{"formula": "amorphous In-Ga-Zn oxide (In:Ga:Zn = 3:1:2)", "case": "O atom (bonded to 1 In, 2 Ga and 1 Zn; 2.94 Å from the defect) at an O vacancy holding one H (charge -1; as H on metal; the missing O was bonded to 2 In, 1 Ga and 1 Zn; nearest metals Ga at 1.9 Å, Zn at 1.9 Å, In at 2.1 Å, In at 2.3 Å and In at 3.7 Å)", "xc": "HSE06 on r²SCAN geometries", "remark": "such values missed their lab check; a learned potential made the glass; metals trap two of the electrons, and in HSE06 such forms are almost never as stable as charge +1; the sign means little, as η is near 1", "NQCC C_Q for ¹⁷O [MHz]": -2.45}
{"formula": "amorphous InGaZnO4 (cooled at 270 K/ps)", "case": "O atom (bonded to 1 Ga and 2 Zn; to 1 In, 1 Ga and 2 Zn without the defect; 2.08 Å from the defect) at interstitial H (charge -1; as a hydroxyl; nearest metals Zn at 2.5 Å, Ga at 2.8 Å, In at 2.9 Å, Zn at 3.0 Å and Ga at 3.1 Å)", "xc": "r2SCAN meta-GGA", "remark": "such values missed their lab check; a learned potential made the glass; metals trap two of the electrons, and in HSE06 such forms are almost never as stable as charge +1; includes a lasting rearrangement of the glass", "NQCC C_Q for ¹⁷O [MHz]": -4.04, "electric field gradient asymmetry parameter": 0.89}
{"formula": "amorphous mixed oxide of indium, gallium and zinc in the atomic proportions 1:1:2", "case": "O atom (bonded to 2 In and 2 Zn at 1.93 to 2.17 Å), undefected host, quenched structure no. 6", "xc": "HSE06 on r²SCAN geometries", "remark": "such values missed their lab check; a learned potential made the glass", "NQCC C_Q for ¹⁷O [MHz]": -1.18}
{"formula": "amorphous mixed oxide of indium, gallium and zinc in the atomic proportions 4:2:3", "case": "O atom (bonded to 1 In and 3 Zn; 3.26 Å from the defect) at interstitial H (charge +1; as a hydroxyl; nearest metals Zn at 2.5 Å, Zn at 2.5 Å, In at 2.5 Å, Ga at 2.8 Å and Ga at 2.8 Å)", "xc": "HSE06 on r²SCAN geometries", "remark": "such values missed their lab check; a learned potential made the glass", "NQCC C_Q for ¹⁷O [MHz]": -3.54}
{"formula": "amorphous mixed oxide of indium, gallium and zinc in the atomic proportions 2:3:1", "case": "O atom (bonded to 3 Ga and 1 Zn; to 2 Ga and 1 Zn without the defect; 3.88 Å from the defect) at an O vacancy holding one H (charge -1; as H on metal; the missing O was bonded to 1 In and 2 Ga; nearest metals Ga at 1.6 Å, Ga at 2.2 Å, In at 2.5 Å, Ga at 2.7 Å and Ga at 3.5 Å)", "xc": "LAK on r²SCAN geometries", "remark": "such values missed their lab check; a learned potential made the glass; it may ionize in a larger cell; metals trap two of the electrons, and in HSE06 such forms are almost never as stable as charge +1; the sign means little, as η is near 1", "NQCC C_Q for ¹⁷O [MHz]": 2.20}
{"formula": "a-In-Zn-O (cation ratio In:Zn = 1:1)", "case": "O atom (bonded to 4 Zn; 3.67 Å from the defect) at an O vacancy (charge +2; the missing O was bonded to 3 In and 1 Zn; nearest metals Zn at 2.1 Å, In at 2.4 Å, In at 2.6 Å, In at 2.7 Å and Zn at 2.8 Å)", "xc": "r2SCAN meta-GGA", "remark": "such values missed their lab check; a learned potential made the glass; the sign means little, as η is near 1", "NQCC C_Q for ¹⁷O [MHz]": -2.33, "electric field gradient asymmetry parameter": 0.98}
{"formula": "amorphous In-Ga-Zn oxide (In:Ga:Zn = 4:1:1)", "case": "O atom (bonded to 1 In, 1 Ga and 2 Zn at 1.88 to 2.22 Å), defect-free, quenched sample 4", "xc": "r²SCAN with semicore states", "remark": "such values missed their lab check; a learned potential made the glass", "NQCC C_Q for ¹⁷O [MHz]": -3.33}
{"formula": "amorphous mixed oxide of indium, gallium and zinc in the atomic proportions 2:1:2", "case": "O atom (bonded to 1 In, 1 Ga and 3 Zn at 1.86 to 2.49 Å), undefected host, quenched structure no. 4", "xc": "r2SCAN meta-GGA", "remark": "such values missed their lab check; a learned potential made the glass; the sign means little, as η is near 1", "NQCC C_Q for ¹⁷O [MHz]": -1.67, "electric field gradient asymmetry parameter": 0.95}
{"formula": "amorphous mixed oxide of indium, gallium and zinc in the atomic proportions 3:2:1", "case": "O atom (bonded to 2 In and 1 Ga; 3.19 Å from the defect) at interstitial H (charge -1; as a hydroxyl; nearest metals Zn at 2.3 Å, In at 2.5 Å, Ga at 2.6 Å, In at 2.8 Å and In at 3.4 Å)", "xc": "LAK on r²SCAN geometries", "remark": "such values missed their lab check; a learned potential made the glass; it may ionize in a larger cell; metals trap two of the electrons, and in HSE06 such forms are almost never as stable as charge +1", "NQCC C_Q for ¹⁷O [MHz]": 5.13}
{"formula": "amorphous In-Ga-Zn oxide (In:Ga:Zn = 1:2:1)", "case": "O atom (bonded to 1 In and 3 Zn; 3.36 Å from the defect) at an O vacancy (charge +2; the missing O was bonded to 1 In, 1 Ga and 1 Zn; nearest metals Zn at 2.1 Å, Ga at 2.7 Å, In at 2.9 Å, Zn at 3.4 Å and Ga at 3.5 Å)", "xc": "HSE06 on r²SCAN geometries", "remark": "such values missed their lab check; a learned potential made the glass; includes a lasting rearrangement of the glass", "NQCC C_Q for ¹⁷O [MHz]": -1.65}
{"formula": "a-In-Ga-O (cation ratio In:Ga = 1:2)", "case": "O atom (bonded to 1 In and 2 Ga; 3.32 Å from the defect) at interstitial H (charge -1; as a hydroxyl; nearest metals In at 2.6 Å, In at 2.8 Å, Ga at 2.9 Å, Ga at 3.0 Å and Ga at 3.4 Å)", "xc": "HSE06 on r²SCAN geometries", "remark": "such values missed their lab check; a learned potential made the glass; metals trap two of the electrons, and in HSE06 such forms are almost never as stable as charge +1", "NQCC C_Q for ¹⁷O [MHz]": 5.64}
{"formula": "amorphous mixed oxide of indium, gallium and zinc in the atomic proportions 5:1:3", "case": "O atom (bonded to 4 In; 2.93 Å from the defect) at an O vacancy holding one H (charge +1; as H on metal; the missing O was bonded to 3 In and 1 Zn; nearest metals In at 2.0 Å, In at 2.2 Å, Zn at 2.2 Å, In at 2.7 Å and In at 3.5 Å)", "xc": "HSE06 on r²SCAN geometries", "remark": "such values missed their lab check; a learned potential made the glass", "NQCC C_Q for ¹⁷O [MHz]": 3.35}